First-principles data

Task: estimate the PBE+SOC result for tetragonal Nb2SiC (P4/mmm, No. 123) (+1% biaxial strain in the (001) plane).
Answer: DOS near EF (about ±0.2 eV) 0.540 states/eV per atom and mean magnitude of the group velocity on the Fermi surface 5.516 10⁵ m/s

Task: estimate the PBE+D4 result for wurtzite GaBi (remark: doubtful).
Answer: DOS near EF (about ±0.2 eV) 0.062 states/eV per atom